amorphous In-Ga-Zn oxide (In:Ga:Zn = 1:3:2), O atom (bonded to 3 Ga; 3.70 Å from the defect) at interstitial H (charge -1; as a hydroxyl; nearest metals Ga at 2.5 Å, Zn at 2.5 Å, Ga at 2.6 Å, In at 3.0 Å and Zn at 3.4 Å)
functional: r²SCAN
remark: such values missed their lab check; a learned potential made the glass; metals trap two of the electrons, and in HSE06 such forms are almost never as stable as charge +1
¹⁷O QCC (C_Q): 6.17 MHz
electric-field-gradient (EFG) asymmetry η: 0.19

clean ruthenium (0001) surface, reaction Hf(NMe2)4 → C8H23HfN4* + H* (by C-H scission; Hf(NMe2)4 = tetrakis(dimethylamido)hafnium) at a full inhibitor layer of methanesulfonic acid (bound by MeSO3H → CH3SO3* + ½ H2; 5.7 per nm²), 1.57 nm² cell, gas at 10 Pa
functional: transition-state theory on rev-vdW-DF2//r2SCAN+rVV10
remark: not checked against measurements; an inhibitor lifts off the surface, over an unknown barrier; includes a rearrangement of the surface; the inhibitors move aside, over an unknown barrier; with estimated vibrations
Ea(from adsorbed state, 250 °C) in the Arrhenius rate law: 0.61 eV
lg(k/s⁻¹) for the reaction starting from the adsorbed state, 250 °C: 2.8
log10 γ (γ = reaction probability per collision) at 250 °C: -11.9

Σ3 (110) twist grain boundary in rock-salt TaC
functional: PBEsol + spin-orbit coupling + Landauer transport
remark: the same calculation in r2SCAN missed its lab check on pure metals' clean boundaries
specific resistance: 1.48 fΩ m²
average electron reflection coefficient: 61.4 %
area-normalized Landauer conductance: 0.4140 ×10¹⁵ S/m²

m-Hf0.5Zr0.5O2 (001) slab in vacuum (P21/c, 6 cation layers), Hf and Zr in alternate planes, with 2 × (O added as a peroxide) on each face per 27 Å² cell
functional: r2SCAN+rVV10
remark: not checked against measurements
⟨dM–O⟩ for μ_3-O at the lower-E_vac surface: 2.06 Å
average QTAIM atomic charge of O coordinated to 3 cations at the surface with the lower vacuum level: -1.28 e
⟨dM–O⟩ for μ_4-O at the lower-E_vac surface: 2.24 Å
average QTAIM atomic charge of O coordinated to 4 cations at the surface with the lower vacuum level: -1.36 e
mean bond length of peroxide O bound to 1 cation (at the face with the lower vacuum level): 2.01 Å
mean Bader charge of peroxide O bound to 1 cation (at the face with the lower vacuum level): -0.52 e

transition state of the gas-phase reaction HfCpCl3 + SiH(OSiH3)3 → HfHCpCl2 + SiCl(OSiH3)3, singlet path; second reactant: a molecular model of a hydride; surface modeled: silica
functional: ωB97X-D3(BJ)
remark: another of the model's groups binds in the highest saddle, which may lie too low
breaking Hf–Cl bond length: 2.70 Å
Mayer bond order of the breaking Hf–Cl bond: 0.44
breaking Si–H bond length: 1.59 Å
Mayer bond order of the breaking Si–H bond: 0.57
r(Hf–H) for the bond being formed: 2.01 Å
BO_Mayer(Hf–H) of the forming bond: 0.36

Cu2O (Pn-3m), Mn incorporated on the Cu sublattice
functional: DD-RSH-CAM
remark: this charge state isn't settled
closest manganese–oxygen distance, charge state +2: 1.91 Å
Mn displacement from the ideal lattice site, charge state +2: 0.02 Å
closest manganese–oxygen distance, charge state +1: 1.91 Å
Mn displacement from the ideal lattice site, charge state +1: 0.00 Å
closest manganese–oxygen distance, charge state 0: 1.92 Å
Mn displacement from the ideal lattice site, charge state 0: 0.00 Å

BH2F adsorbed on the Mo(111) surface
functional: RPBE//rev-vdW-DF2
remark: the same calculation in rev-vdW-DF2 missed its lab check
adsorbate binding energy (negative = attractive): -1.31 eV
formation energy referenced to gas-phase BH3, HF and H2: -2.62 eV

gaseous RuOF3, 10 Pa in 100 Pa of N2
functional: unimolecular rate theory on CCSD(T)//PBE0-D3(BJ)
remark: the same calculation in ωB97M-V missed its lab check on main-group rates; a ground state's spin is unsure
log10 of an upper bound on the total one-step unimolecular decomposition rate in s⁻¹ at 100 °C: -22.5
log10 of an upper bound on the total one-step unimolecular decomposition rate in s⁻¹ at 200 °C: -14.8
log10 of an upper bound on the total one-step unimolecular decomposition rate in s⁻¹ at 300 °C: -9.9
log10 of an upper bound on the total one-step unimolecular decomposition rate in s⁻¹ at 400 °C: -6.6
temperature for an upper-limit total one-step unimolecular decomposition rate of 0.01 s⁻¹: 625 °C

step in which adsorbed CH3C(O)CHO and adsorbed O react to give adsorbed CH3C(O)CO and adsorbed OH on Cu(111)
functional: rev-vdW-DF2
remark: this method missed its lab check
activation energy Ea (reference: reactants adsorbed separately): 1.13 eV

amorphous Si3N4 with surface densities of 4.3 NH2 and 4.3 NH per nm², tetrakis(tert-butoxo)hafnium adsorbed on a full inhibitor layer of acetic acid (bound by AcOH + NH2* → C2H3O2* + NH3; 4.3 per nm²), less one molecule per cell,, 1.16 nm² cell, gas at 10 Pa
functional: transition-state theory on HSE06-D3(BJ)//r2SCAN+rVV10
remark: not checked against measurements; crowded by its periodic images; one patch of a glass that a learned potential made; the slab has a lower form; with estimated vibrations
log10 θ_mol,eq (fractional, non-reactive) at 250 °C: -9.4

gas-phase dissociation AlMe(OSiH3) → AlMe + SiH3O
functional: CCSD(T)//ωB97X-D3(BJ)
remark: not checked against measurements
bond dissociation energy (BDE) at 0 K: 4.29 eV

amorphous In-Ga-Zn-O (In:Ga:Zn = 2:1:1), O atom (bonded to 4 In; 3.13 Å from the defect) at an O vacancy (charge +2; the missing O was bonded to 2 In and 1 Zn; nearest metals In at 2.2 Å, Zn at 2.4 Å, In at 2.4 Å, In at 3.1 Å and Zn at 3.2 Å)
functional: r²SCAN
remark: not checked against measurements; a learned potential made the glass; without the cell's charged background, about 0.2 eV higher per unit of positive charge; with the core hole its sign may differ
O 1s binding energy shift without final-state effects, relative to the O average in the defect-free film: 0.27 eV
O 1s BE shift (initial state only, same atom, defective minus pristine): -0.08 eV

a-ZrO2/a-Al2O3 stack, Al atom (bonded to 1 H at 1.71 Å and 5 O at 1.82 to 1.92 Å; bonded to the added H; 0.1 Å into the amorphous Al2O3 from the interface) at interstitial H (charge -1; 0.3 Å into the amorphous ZrO2 from the interface) in a stack
functional: r2SCAN ΔSCF on HSE06 geometries
remark: atoms' shifts narrowly missed their lab check; one small model of the interface; the frozen core made Al's shifts 12% off in test molecules
Al 2p chemical shift relative to the same atom in the absence of the defect: -0.61 eV

glassy Ga2O3, Ga atom (bonded to 5 O at 1.80 to 2.22 Å), defect-free, quenched sample 3
functional: HSE06 on r2SCAN geometries
remark: such values missed their lab check; a learned potential made the glass
⁷¹Ga QCC (C_Q): 24.5 MHz

clean (0001) face of Al2O3 in the alpha phase, C atom (bonded to H and 2 C; C-C 1.39 to 1.40 Å) of intact adsorbed ZrCp(NMe2)3, coverage 0.73 per nm²
functional: HSE06 ΔSCF on r2SCAN+rVV10 geometries
remark: not checked against measurements; partly dissociated, with a bond stretched by over 18%; at best metastable, as a reacted form is lower
core-level C 1s binding-energy shift (relative to C bonded to H, 2 C and Zr in gaseous ZrCp(NMe2)3): -0.71 eV

an extra Ru atom in amorphous HfAl2O5, charge +4, Fermi level at mid-gap, mean over cells' lowest sites
functional: PBEsol on r2SCAN geometries
remark: not checked against measurements; a learned potential made the glass; the glass settled further in some cells
solution energy with bulk ruthenium as the reference state: 5.29 eV
solution energy relative to an isolated Ru atom: -2.48 eV

clean AlAs(110), band of the skeletal bend at C bonded to As and three C (mixed with the bend of AsH bonded to Al and C; bend of AsH bonded to three Al; the 2nd highest in wavenumber of 3 such; one mode per cell) at the reacting site after the step AsH2C(CH3)3(g) → AsHC(CH3)3* + H* (at two bonded surface atoms (bare Al and bare As)), 1.4 nm² cell
functional: GGA-PBEsol
remark: not checked against measurements; the product may have lower forms; rough, from few k-points
in-plane IR intensity per cell (x + y): 2.2 km/mol

gas-phase dissociative ionization e⁻ + GeCl2(NCMe) → GeCl2⁺ + MeCN + 2 e⁻, NCMe: acetonitrile
functional: r2SCAN-D4//ωB97X-D3(BJ)
remark: not checked against measurements
thermochemical threshold Eth(0 K): 10.48 eV

polar orthorhombic (Pca21) Hf0.5Zr0.5O2 with In on 12.5% of the cation sites and Ta on 12.5% of the cation sites, stress-free, one quasi-random Hf12Zr12In4Ta4O64 cell, uniform polarization reversal through the tetragonal structure
functional: r²SCAN
remark: not checked against measurements
polarization switching barrier: 55.8 meV per formula unit
energy of the switched state relative to the initial state, with the dopant sites unchanged: -0.8 meV per formula unit
Psp (half the switching charge along c): 50.2 μC/cm2

amorphous InGaZnO4, In atom (neighbours O at 2.05, 2.09, 2.24 and 2.34 Å; H at 1.75 Å; nearest metal In at 3.17 Å; 1.75 Å from the defect) at an O vacancy holding two H (charge 0; as two H on metals; the missing O was bonded to 2 In and 1 Zn; nearest metals In at 2.0 Å, In at 2.4 Å, Zn at 3.2 Å, Ga at 3.3 Å and Ga at 3.6 Å)
functional: LAK ΔSCF on r2SCAN geometries
remark: not checked against measurements; a learned potential made the glass
ΔBE(In 3d) relative to the In mean in the defect-free film: 0.24 eV

reaction Al(N(CH3)2)(Me-amd)* → Al(N(CH3)2)* + Me-amd* on Al-terminated θ-CuAl2(001), Me-amd: N,N'-dimethylacetamidinate
functional: rev-vdW-DF2
length of the breaking Al-N bond in the transition state: 2.28 Å
TS imaginary mode frequency with a frozen slab (absolute value): 56 1/cm
net Bader charge on the adsorbate in the activated complex: -0.85 e
ZPE correction to the forward barrier: 0.02 eV

gas-phase dissociation CuCp(CO)⁻ → Cu(CO)⁻ (as loosely held pieces) + Cp
functional: ωB97M-V//ωB97X-D3(BJ)
remark: not checked against measurements; a ground state's spin is unsure; the ion is at best metastable
E_diss at 0 K: 2.85 eV

F in place of O at the 180° domain wall on (010) in polar orthorhombic (Pca21) HfO2, with the tetragonal pattern reversed and the polar layers in register, which is locally Pbca, charge +1, defect at (0.25, 0.25, 0.25) of the non-polar parent's cell, 4-fold O site, one defect per 53 Å² of wall
functional: LDA on r2SCAN+rVV10 geometries
remark: not checked against measurements; uncorrected for its images' field, which can attract the wall
trapping energy of the defect at the domain wall, positive if attractive: 0.000 eV
absolute difference in defect energy between the two domains: 0.000 eV

methylated amorphous SiO2 with 2.8 Si-CH3/nm² and 1.4 OH/nm² (model of SiOCH), reaction Hacac → acac* + H* (by O-H scission, opening one of the surface's Si-O bonds; Hacac = acetylacetone (enol)), 1.45 nm² cell, gas at 10 Pa
functional: transition-state theory on ωB97M-V//r2SCAN+rVV10
remark: r2SCAN+rVV10 missed its lab check on sticking probabilities; a lower path may exist; one patch of a glass that a learned potential made; the slab may have a lower form; with estimated vibrations
common logarithm of the net per-site reaction rate in s⁻¹ at 150 °C, competition from other reactions ignored: -12.0
common logarithm of the net per-site reaction rate in s⁻¹ at 250 °C, competition from other reactions ignored: -10.0
common logarithm of the net per-site reaction rate in s⁻¹ at 350 °C, competition from other reactions ignored: -8.6
common logarithm of the net per-site reaction rate in s⁻¹ at 450 °C, competition from other reactions ignored: -7.7

HfN (Fm-3m), vacancy-mediated migration of W, on Hf's site, paired with a vacancy of Hf
functional: r²SCAN
remark: not checked against measurements; activation energies built on it missed their lab check
migration barrier in all three dimensions: 4.24 eV
E_saddle,max (solute hops) − E_min (solute–vacancy pair): 4.24 eV

the gas-phase reaction InMe2(dmp) → InMe(dmp) + Me, dmp: 3-dimethylaminopropyl
functional: PBE0-D3(BJ)
In-C bond distance to the departing ligand in the reactant complex: 2.178 Å
Σ(Wiberg-Mayer bond orders) to the leaving ligand: 0.83
relaxed force constant (1/compliance constant) of the scissile bond: 177 N/m
Bader fragment charge of the leaving ligand before dissociation: -0.45 e
electronic dissociation energy with fragments kept at their geometries in the reactant: 317 kJ/mol

one Sr atom on free-standing monolayer 1T-SnS2 with two S vacancies, one in each face and as close as they can be
functional: rev-vdW-DF2 on r2SCAN+rVV10 geometries
remark: not checked against measurements; may not be converged; a trap on the path costs more to leave
permeation barrier across the sheet, referenced to the landing site: 1.79 eV

gaseous TeCl, name: tellurium monochloride
functional: r2SCAN-D4//ωB97X-D3(BJ)
remark: this method's mean absolute error is over its lab check's limit
adiabatic electron affinity EA_ad: 2.24 eV

isolated neutral Be–Be diatomic system, lowest electronic state found, classical scattering by the repulsive part of the potential, by centre-of-mass energy
functional: scalar-relativistic MP2
remark: not checked against measurements
transport cross-section σtr at E = 100 eV: 0.817 Å²
transport cross-section σtr at E = 300 eV: 0.327 Å²
transport cross-section σtr at E = 1000 eV: 0.0940 Å²
transport cross-section σtr at E = 3000 eV: 0.0229 Å²

oxygen vacancy in amorphous In–Ga–Zn–O (In:Ga:Zn = 2:1:3), 162-atom sample no. 1
functional: HISS
remark: a learned potential made the glass; not checked against measurements
energy of the conduction band minimum relative to the (+2/0) transition level, between each charge state's most favourable site: -0.45 eV

amorphous indium-zinc oxide (1:1 In:Zn), O atom (bonded to 3 In and 1 Zn; 2.66 Å from the defect) at interstitial H (charge -1; as H on metal; nearest metals In at 2.0 Å, In at 2.0 Å, Zn at 2.8 Å, In at 2.9 Å and In at 3.8 Å)
functional: LAK on r2SCAN geometries
remark: such values missed their lab check; a learned potential made the glass; usually not the lowest form at this charge
¹⁷O QCC (C_Q): -1.87 MHz

CH3CH* decomposition to CH3C* + H* on the Si termination of C49-TiSi2(021) in the a < c < b cell setting
functional: rev-vdW-DF2
remark: not checked against measurements
ΔEr (each adsorbed species calculated separately): -0.28 eV